Calculated properties

1. Cl interstitial in an amorphous In-Ga mixed oxide (In:Ga = 1:5 by moles of metal), site where it sits as a chloride ion in charge state -1, Cl bonded to In at 2.58 Å and Ga at 2.65 Å, EF at the CBM, relative to ½Cl2: r2SCAN (remark: a learned potential made the glass; not checked against measurements; one site in one model) E_f (q = -1) -0.52 eV
2. gas-phase dissociative electron attachment e⁻ + PH(NEt2)2 → P(NEt2)2 + H⁻: r2SCAN-D4//ωB97X-D3(BJ) (remark: not checked against measurements) thermodynamic threshold (T = 0 K) 2.33 eV
3. rhombohedral InGaZnO4 (R3m) with Y substituting for 11.1% of the Zn (1.4×10²¹ dopants per cm³), ordered uncharged dopants in a crystal with separate gallium and zinc layers, r2SCAN-optimized lattice of the undoped material, spin-orbit effects ignored: r2SCAN (remark: not checked against measurements) EF − EC 1.312 eV
4. Ru(0001)-(2×2)-O (hcp hollow, 1/4 ML), band of the symmetric C-H stretch of CH3 bonded to In (2 modes per cell) at the reacting site after the step InMe3 → InMe2* + Me*, A_cell = 1.0 nm²: rev-vdW-DF2 (remark: such values missed their lab check in r2SCAN+rVV10; the product may have lower forms) intensity-weighted harmonic frequency ΣI_iω_i/ΣI_i 2943 1/cm